First-principles data

adsorbate-free amorphous Al2O3, etch step *AlBr + HBr(g) → *AlBr-Br + H (on 1 Br) (HBr splitting its H-Br bond; once the site has reacted with 1 HBr), site Al initially bonded to O (1.71 Å), O (1.79 Å), O (1.82 Å) and Br (2.27 Å), 1.11 nm² cell; RPBE//r²SCAN+rVV10 (remark: not checked against measurements; one patch of a glass that a learned potential made; other bonds change too); energy change for the same dissociation from isolated reactants to the lowest-energy product found, in any bonding arrangement: 0.27 eV